Computed values

HSE run on CsAsCl6 (F-43m), on the lattice of CsVCl6 finished: average nearest-neighbor distance = 2.435 angstrom, mean distance between the arsenic site and the 6 closest atoms = 2.253 angstrom
r²SCAN run on ZnNi₅ (#65), +1.5% strain applied along the [100] axis finished: net spin moment = 0.43 μB/atom
SevenNet-l3i5 (machine-learned potential) run on CaPdSe₂O₆ (#15) (remark: without LO-TO splitting) finished: top zone-centre optical mode = 812 1/cm
SevenNet-0 (machine-learned potential) run on MgZr3Ir2NiZn2 (Amm2) (remark: doubtful: it relaxed to a cell whose proportions differ from the given one's by over 8%) finished: frequency of the lowest Γ-point optical mode (negative values denote imaginary frequencies) = 67.38 1/cm